First-principles data

monoclinic GaAl<sub>5</sub>P<sub>3</sub>As<sub>3</sub> [Pm], neutral gallium-on-arsenic antisite (GaAs) (site 3 of 3), 24-atom supercell, referenced to the pure elements by HSE06 (remark: doubtful: it includes the strain energy of another functional's geometry) → defect formation energy 3.60 eV